r2SCAN gives AgCuCdSnSeS3 [P1, no. 1] (ε_biax = -3% in the (010) plane) a strain energy of 9.634 meV/atom and a mean in-plane normal stress in the tension-positive convention of -2.167 GPa.

rVV10 gives H4SnP2F2 [C2/m] (-3% biaxial strain in the (001) plane) a strain energy of 5.596 meV/atom and a mean in-plane normal stress in the tension-positive convention of -2.141 GPa.